Computed values

| crystal | symmetry | system | theory | remark | γ_surf [J/m^2] | observed |
|---|---|---|---|---|---|---|
| rhombohedral AlInCd3O6 | No. 160 | (11-23) facet | r2SCAN | may be polar | 1.0 | - |
| tetragonal InLa2O2 | No. 139 | (001) facet | r2SCAN | may be polar | 0.9 | - |
| tetragonal IrBa3O7 | No. 127 | (100) facet | r2SCAN | - | 0.5 | - |
| monoclinic ordered K0.8Na0.2NbO3 | No. 6 | (10-5) facet | r2SCAN | - | 0.7 | - |
| Zr2FeNi6 | C2/m | (11-1) surface | r2SCAN | - | 2.3 | - |
| monoclinic SrKN4 | No. 12 | (110) facet | r²SCAN+rVV10 | - | 0.6 | - |
| orthorhombic PbKPS4 | No. 62 | (001) facet | r²SCAN+rVV10 | - | 0.3 | - |
| ZnBeTe2 | P-4m2 | (100) surface | r²SCAN+rVV10 | - | 0.5 | - |
| t-zirconium oxide | - | (103) facet | r²SCAN+rVV10 | - | 1.6 | ZrO2 (tetragonal, P42/nmc): mean surface energy = 0.9 J/m² (nanostructure, surface enthalpy, nanocrystalline samples, area from XRD crystallite size, oxide melt solution calorimetry) |
| monoclinic Y3Sr2Te6 | No. 12 | (110) facet | r²SCAN+rVV10 | - | 0.6 | - |
| orthorhombic TiK2TeS2 | No. 63 | (111) facet | r²SCAN+rVV10 | - | 0.3 | - |
| orthorhombic trizinc divanadate (Zn3V2O8) | No. 64 | (010) facet | r2SCAN | - | 0.8 | - |